DFT results

interstitial H in amorphous In-Ga oxide (In:Ga = 1:5), mean over samples | HISS (remark: a learned potential made the glass; the activation energy is too high, to judge by measurements) | percolation barrier for migration, referenced to the deepest site, charge +1: 1.54 eV
oxygen vacancy in low-density amorphous InGaZnO4 (5.24 g/cm³), simulation cell of 168 atoms, sample ID 3 | HISS (remark: a learned potential made the glass; not checked against measurements; corrected for the glass's own relaxation) | percolation barrier for migration, referenced to the deepest site, charge +2: 1.97 eV
V_O defect in amorphous Ga2O3, simulation cell of 180 atoms, sample ID 8 | HSE06 (relaxed in HSE06) (remark: a learned potential made the glass; not checked against measurements) | percolation barrier for migration, referenced to the deepest site, charge +2: 1.36 eV
hydrogen interstitial defect in amorphous In-Ga-Zn oxide of metal composition In:Ga:Zn = 2:1:3, simulation cell of 162 atoms, sample ID 2 | HISS (remark: a learned potential made the glass; the activation energy is too high, to judge by measurements) | percolation barrier for migration, referenced to the deepest site, charge +1: 1.22 eV
interstitial H in amorphous In-Ga oxide (In:Ga = 1:1), 180-atom sample no. 1 | HISS (remark: a learned potential made the glass; the activation energy is too high, to judge by measurements; the highest saddle's energy is only estimated) | percolation barrier for migration, referenced to the deepest site, charge +1: 1.71 eV
V_O in a-In-Ga-Zn-O (In:Ga:Zn = 1:3:2), simulation cell of 168 atoms, sample ID 5 | HISS (remark: a learned potential made the glass; not checked against measurements) | percolation barrier for migration, referenced to the deepest site, charge +2: 1.62 eV
interstitial hydrogen in amorphous gallium zinc oxide (Ga:Zn = 1:5), simulation cell of 150 atoms, sample ID 1 | hybrid DFT (HSE06) (remark: a learned potential made the glass; the activation energy is too high, to judge by measurements) | percolation barrier for migration, referenced to the deepest site, charge +1: 1.44 eV